First-principles data

the gas-phase dissociative electron attachment e⁻ + RhH → Rh⁻ + H by ωB97M-V//ωB97X-D3(BJ) (remark: not checked against measurements; an atom's spin-orbit lowering may be too small) => 0 K thermochemical limit for the reaction 1.98 eV